With r2SCAN, we obtain for aluminate sodalite WAl6Ca4O16 in I-43m a calcium electric field gradient (V_zz) of 3.54 ×10²¹ V/m², an electric field gradient asymmetry η at the calcium nucleus of 0.00, a magnitude of C_Q(Ca) of 3.49 MHz, a highest Ca NQR frequency of 0.748 MHz, an aluminum electric field gradient (V_zz) of 1.20 ×10²¹ V/m² and an electric field gradient asymmetry η at the aluminum nucleus of 0.00.

With r2SCAN, we obtain for MgZr3 in Pmmn an absorption cross section per unit volume of a small sphere in water from 400 to 700 nm of 14 μm²/μm³ and an absorption cross section per unit volume of a small sphere in water from 700 to 1350 nm of 4.4 μm²/μm³.

With r2SCAN, we obtain for Au2Cu6Ge in P2/m a mean Bader basin volume V_Bader of Cu of 11.9 Å³, a mean Bader basin volume V_Bader of Au of 18.0 Å³ and a mean Bader basin volume V_Bader of Ge of 15.3 Å³.

With r²SCAN+rVV10, we obtain for C10H8CdClN3S in P-1 an average QTAIM charge of Cd of 1.23 e, an average QTAIM charge of C of 0.19 e, an average QTAIM charge of N of -1.30 e, an average QTAIM charge of H of 0.17 e, an average QTAIM charge of S of 0.15 e and an average QTAIM charge of Cl of -0.69 e.

Calculations on Sn6Mn6Y in P6/mmm with r2SCAN yield an average QTAIM charge of Y of 1.57 e, an average QTAIM charge of Mn of 0.31 e and an average QTAIM charge of Sn of -0.57 e.

Calculations on AlSc3O6 in R-3 with r²SCAN shifted to the HSE06 gap yield a refractive index extrapolated to infinite wavelength of 1.92, a high-frequency dielectric constant ε_∞ of 3.71, a refractive index at 589 nm of 1.95, a long-wavelength birefringence of 0.006, a birefringence value (Δn) at λ = 589 nm of 0.006 and an Abbe number of 46.

Calculations on CoCuNaO4 in P2/m with r²SCAN+U yield a N_3d(E_F) of Cu in states/(eV·Cu atom) of 0.67, a N_3d(E_F) of Co in states/(eV·Co atom) of 0.22 and a N_2p(E_F) of O in states/(eV·O atom) of 0.48.

With r2SCAN, we obtain for Zn15Rh in P-6m2 a mean atomic volume of 14 Å3/atom.